Simulation summary

Task: estimate the the study of a defect in HSE06 (with r2SCAN+rVV10's lattice and size correction) result for a W dopant on a Bi site (W_Bi) in Bi2Te3 (space group R-3m, No. 166).
Answer: HSE06 donor ionization energy 0.68 eV and depth of the deepest CTL from the closest band edge (HSE06 hybrid functional) 0.18 eV

Task: estimate the the study of a defect in HSE06 (with r2SCAN's lattice and size correction) result for a H interstitial defect (H_i) in Mg2C (space group Fm-3m, No. 225).
Answer: HSE06 donor ionization energy 0.04 eV, defect acceptor ionization energy EA − EV calculated with HSE06 1.35 eV, depth of the deepest CTL from the closest band edge (HSE06 hybrid functional) 0.04 eV and formation energy of interstitial H⁺ at the valence band maximum (HSE06, relative to H2 gas) 0.00 eV

Task: estimate the the study of a defect in HSE06 (with r2SCAN's lattice and size correction) result for a Pt dopant on a Mg site (Pt_Mg) in ordered Mg0.75Cd0.25S (space group P-43m, No. 215).
Answer: HSE06 donor ionization energy 2.51 eV, defect acceptor ionization energy EA − EV calculated with HSE06 2.40 eV and depth of the deepest CTL from the closest band edge (HSE06 hybrid functional) 1.38 eV

Q: What does the study of a defect in HSE06 (with r2SCAN's lattice and size correction) give for F on O's site in HfO2 (space group Pca21)?
A: The HSE06 donor ionization energy is 0.56 eV, the defect acceptor ionization energy EA − EV calculated with HSE06 is 5.52 eV and the depth of the deepest CTL from the closest band edge (HSE06 hybrid functional) is 0.56 eV.

Q: What does the study of a defect in HSE06 (with r2SCAN+rVV10's lattice and size correction) give for a Bi dopant on a Sn site (Bi_Sn) in SrSn2O3 (space group Pcca, No. 54)?
A: The HSE06 donor ionization energy is 1.01 eV, the defect acceptor ionization energy EA − EV calculated with HSE06 is 1.76 eV and the depth of the deepest CTL from the closest band edge (HSE06 hybrid functional) is 1.01 eV.

Q: What does the study of a defect in HSE06 (with r2SCAN's lattice and size correction) give for a Fe dopant on a Pb site (Fe_Pb) in Pb2MgO5 (space group Cmcm, No. 63)?
A: The HSE06 donor ionization energy is 0.14 eV and the depth of the deepest CTL from the closest band edge (HSE06 hybrid functional) is 0.71 eV.

Q: What does the study of a defect in HSE06 (in r2SCAN's lattice) give for a F dopant on an O site (F_O) in Lu3TaO7 (space group C222_1, No. 20)?
A: The HSE06 donor ionization energy is 1.36 eV, the defect acceptor ionization energy EA − EV calculated with HSE06 is 3.76 eV and the depth of the deepest CTL from the closest band edge (HSE06 hybrid functional) is 1.36 eV.

Task: estimate the the study of a defect in HSE06 (with r2SCAN's lattice and size correction) result for a Cr dopant on a Ca site (Cr_Ca) in Ca2Ge7O16 (space group P-4b2, No. 117).
Answer: HSE06 donor ionization energy 2.36 eV and depth of the deepest CTL from the closest band edge (HSE06 hybrid functional) 2.36 eV